DFT results

optB88-vdW//r2SCAN+rVV10 gives the reaction WCl5 → WCl4* + Cl* at a full inhibitor layer of acetylacetone (enol) (bound by Hacac → C5H7O2* + ½ H2; 2.7 per nm²) on bare W(110) (1.48 nm² cell) (remark: not checked against measurements; the top may be a constrained point on the way into the layer) a saddle-point energy relative to the isolated reactants of 0.36 eV.
LAK + Boltzmann transport with a constant mean free path predicts that bct In (crystal structure from r2SCAN) (remark: not checked against measurements) has a [ρ(B) − ρ(0)]/ρ(0) (orbital, B ⊥ J, mean of three axes, Bλ = 100 T nm) of 0.73 %, a [ρ(B) − ρ(0)]/ρ(0) (orbital, B ⊥ J, mean of three axes, Bλ = 1000 T nm) of 18 %, a three-axis-averaged longitudinal orbital magnetoresistance at Bλ = 100 T·nm of 0.27 % and a three-axis-averaged longitudinal orbital magnetoresistance at Bλ = 1000 T·nm of 6.4 %.
LAK on r2SCAN geometries gives an O atom (bonded to 2 In and 1 Ga; to 2 In and 2 Ga without the defect; 3.15 Å from the defect) at interstitial H (charge +1; as a hydroxyl; nearest metals Zn at 2.5 Å, Ga at 2.5 Å, Zn at 2.5 Å, Ga at 2.7 Å and Zn at 3.0 Å) in low-density amorphous InGaZnO4 (5.53 g/cm³) (remark: such values missed their lab check; a learned potential made the glass) a NQCC C_Q for ¹⁷O of 3.53 MHz.
r2SCAN+rVV10 gives initially bare Si(100), with buckled dimers (p(2×2)), after adsorbing 1.7 HF per nm² (1.18 nm² cell) (remark: from a provisional projection) an avg. ICOHP (Si–Si back bonds, intact), before modification, surface Si binding 1 added F of -5.42 eV and an ICOHP_avg,after of retained Si–Si back bonds for surface Si coordinated by 1 added F of -5.48 eV.
r²SCAN predicts that ZrO2:Si in the polar orthorhombic phase at 12.5% cation substitution, the dopants filling adjacent (100) cation planes in turn (no external stress, supercell composition Zr28Si4O64) (remark: not checked against measurements) has an arithmetic mean of the Voigt and Reuss bulk moduli of 202 GPa and an isotropic aggregate shear modulus, (GV + GR)/2 of 89 GPa.
rev-vdW-DF2 gives the (111) surface of RuAl (Pm-3m) (outer planes as cut: Ru/Al/Ru/Al at depths of 0.0/0.9/1.7/2.6 Å) (remark: not checked against measurements) a WF of 4.8 eV.
optB88-vdW//rev-vdW-DF2 gives H–N bond scission of NH* to H* + N* over Ni(111) (remark: not checked against measurements) a reaction energy relative to isolated adsorbed species, without coadsorbate interactions of 0.32 eV.
HSE06 on r2SCAN geometries predicts that a Ga atom (bonded to 5 O; 2.97 Å from the defect) at interstitial H (charge +1; as a hydroxyl; nearest metals In at 2.5 Å, Zn at 2.5 Å, Zn at 2.5 Å, Ga at 2.7 Å and Ga at 3.0 Å) in amorphous 3:1:2 indium-gallium-zinc oxide (remark: such values missed their lab check; a learned potential made the glass; the sign means little, as η is near 1) has a ⁷¹Ga quadrupolar coupling constant C_Q of 9.5 MHz.